crystal & case & functional & remark & result \\
\hline
Si substituting for Ni at the coincidence interface of Si-terminated NiSi2(111) with Ti-terminated TiN(111) & 0.88 nm² per antisite atom, 7:12 surface unit cells, rotation angle 10.9°, misfit strains of -2.8% and -2.8% taken up by TiN & RPBE & the same calculation in r2SCAN missed its lab check; an idealized interface, with no sites tried inside the TiN; the conductor would break within itself first & Rice–Wang cohesion change ΔW$_{sep}$ per antisite atom on the TiN fracture surface (negative means embrittling, positive means strengthening) 0.00 eV \\
Si substituting for Ni at the Σ5 (310)[001] symmetric tilt grain boundary in fluorite NiSi$_2$ & areal concentration: one antisite defect in every 0.92 nm² & RPBE & not checked against measurements; the fracture surfaces are metastable; the cut leaves faces that lie above the crystal's plain ones & ΔW$_{sep}$ per antisite atom (Rice-Wang, negative for embrittlement), antisite atom in its lowest-energy site on either fracture surface -0.74 eV \\
Si substituting for Co at the Σ5 (310)[001] symmetric tilt grain boundary in fluorite CoSi$_2$ & areal concentration: one antisite defect in every 0.89 nm² & DFT (PBEsol) & not checked against measurements; the fracture surfaces are metastable & E$_{seg}$(free surface) − E$_{seg}$(interface) per antisite atom in the Rice-Wang model, with E$_{seg}$ negative if bound and the surface site the one left by cleavage -0.75 eV \\
Cu substituting for Al at the Σ5 (310)[001] symmetric tilt grain boundary in θ-CuAl2 & one antisite atom per 0.91 nm² & DFT (PBEsol) & not checked against measurements & ΔW$_{sep}$ per antisite atom (Rice-Wang, negative for embrittlement), antisite atom in its lowest-energy site on either fracture surface 0.17 eV \\
Ru in place of Al at the Σ = 7 (321) symmetric tilt grain boundary (tilt axis [$\bar{1}$11]) in CsCl-type RuAl & areal concentration: one antisite defect in every 1.00 nm² & RPBE & not checked against measurements & ΔW$_{sep}$ per antisite atom (Rice-Wang, negative for embrittlement), antisite atom in its lowest-energy site on either fracture surface 0.28 eV \\
Al substituting for Cu at the coincidence interface of Al-terminated θ-CuAl2(001) with Ti(0001) & area per antisite 1.08 nm², commensurate at 3:15 surface cells, twist angle of 15°, in-plane strains of 0.1% and -3.6% in Ti & RPBE & the same calculation in r2SCAN missed its lab check; an idealized interface, with no sites tried inside the Ti; the partner has distorted; the interface was relaxed in a higher electronic state; the conductor would break within itself first & Rice–Wang cohesion change ΔW$_{sep}$ per antisite atom on the CuAl$_2$ fracture surface (negative means embrittling, positive means strengthening) 0.46 eV \\
aluminum on Ru sites in the RuAl(110) / N-terminated TiN(111) coincidence interface & 1.64 nm² per antisite atom, 13:21 surface unit cells, rotation angle 11.3°, misfit strains of 1.7% and -1.2% taken up by TiN & RPBE & the same calculation in r2SCAN missed its lab check; an idealized interface, with no sites tried inside the TiN & Rice–Wang cohesion change ΔW$_{sep}$ per antisite atom on the RuAl fracture surface (negative means embrittling, positive means strengthening) 0.24 eV \\
Si substituting for Co at the coincidence interface of Si-terminated CoSi2(111) with N-terminated wurtzite AlN(000-1) & one antisite atom per 1.10 nm², matched at 9:13 surface cells, rotated by 13.9°, AlN strained by 0.7% and 0.7% & r2SCAN meta-GGA & this method missed its lab check; an idealized interface, with no sites tried inside the AlN; the conductor would break within itself first; includes a transfer of charge that parted faces wouldn't have & Rice–Wang cohesion change ΔW$_{sep}$ per antisite atom on the AlN fracture surface (negative means embrittling, positive means strengthening) -3.20 eV; ΔW$_{sep}$, antisite on the AlN fracture surface, per unit area -0.47 J/m^2 \\
substitutional Co on Si sites at the CoSi(001)/TiN(111) interface (B20 CoSi, Ti-terminated TiN) & 1.15 nm² per antisite atom, 6:15 surface unit cells, rotation angle 0°, misfit strains of 1.5% and -2.4% taken up by TiN & DFT (PBEsol) & the same calculation in r2SCAN missed its lab check; an idealized interface, with no sites tried inside the TiN; the interface was relaxed in a higher electronic state; the conductor would break within itself first & Rice–Wang cohesion change ΔW$_{sep}$ per antisite atom on the TiN fracture surface (negative means embrittling, positive means strengthening) 2.29 eV \\
Al substituting for Sc at the coincidence interface of Al3Sc(111) with two sheets of graphene & one antisite atom per 0.87 nm², matched at 3:16 surface cells, rotated by 30°, graphene strained by 1.8% and 1.8% & RPBE+D4 & the same calculation in r2SCAN missed its lab check; an idealized interface, with no sites tried inside the graphene & Rice-Wang change in the work of separation per antisite atom (negative if embrittling) (antisite atom on the graphene fracture surface) 3.54 eV \\
substitutional Si on Ni sites at the (101) twin boundary of MnP-type NiSi & areal concentration: one antisite defect in every 1.01 nm² & r2SCAN meta-GGA & not checked against measurements; the fracture surfaces are metastable & E$_{seg}$(free surface) − E$_{seg}$(interface) per antisite atom in the Rice-Wang model, with E$_{seg}$ negative if bound and the surface site the one left by cleavage -0.80 eV; change in the work of separation per area (antisite atom left where the cleavage finds it) -0.13 J/m²; free-surface segregation energy from a substitutional site in bulk NiSi (negative if bound) (antisite atom left where the cleavage finds it) -2.66 eV \\
Al-site Rh at the [1$\bar{1}$0] symmetric tilt Σ3 (111) grain boundary in CsCl-type RhAl & areal concentration: one antisite defect in every 0.61 nm² & r2SCAN meta-GGA & not checked against measurements; the fracture surfaces are metastable & ΔW$_{sep}$ per antisite atom (Rice-Wang, negative for embrittlement), antisite atom in its lowest-energy site on either fracture surface -0.61 eV; change in work of separation normalised per unit area, antisite at its most stable site on either fracture surface -0.16 J/m^2; ΔE$_{seg}$ (free surface) for an antisite atom moving from a bulk RhAl substitutional site to its lowest-energy site on either fracture surface, negative if bound -1.11 eV \\